Q: What does PBE give for GaAlNP (Pmm2) (remark: doubtful)?
A: The near-Fermi-level density of states (DOS, window half-width ≈ 0.2 eV) is 0.037 states/eV per atom.

Task: estimate the LDA result for NbTi3C4 (Pmmm) (+1.2% biaxial strain in the (001) plane) (remark: doubtful: the k-mesh, or the interpolation on it, may be too coarse).
Answer: near-Fermi-level density of states (DOS, window half-width ≈ 0.2 eV) 0.253 states/eV per atom

Q: What does PBE give for FeB-type YPt (Pnma)?
A: The near-Fermi-level density of states (DOS, window half-width ≈ 0.2 eV) is 0.575 states/eV per atom.

Q: What does WC give for B₂CoMn (Amm2)?
A: The near-Fermi-level density of states (DOS, window half-width ≈ 0.2 eV) is 0.738 states/eV per atom, the average Fermi velocity is 2.144 10⁵ m/s, the spin polarization near the Fermi level is -32.03 % and the maximum site-projected spin moment is 1.534 μ_B.

Task: estimate the GFN1-xTB (tight binding) result for Al₂AsP (R3m) (+0.75% uniaxial strain parallel to [112̄0]).
Answer: V/N 21.5 A^3/atom

Task: estimate the PBE result for t-zirconium(IV) oxide (shear strain of +3.38% between the [110] and [001] directions).
Answer: ΔE vs. the undeformed cell 0.336 meV atom⁻¹ and shearing stress (τ) 0.324 GPa

Q: What does PBE give for CuW₃ (P2/m) (fixed W₃Ag cell)?
A: The mean nearest-neighbour (NN) spacing is 2.688 angstrom and the ⟨d_NN⟩ (Cu site, 14-fold coordination) is 2.959 angstrom.

Task: estimate the PET-MAD-S 1.6 (machine-learned potential) result for BiBr₆CuK₂ (Fm3̄m).
Answer: V/N 32.5 A^3/atom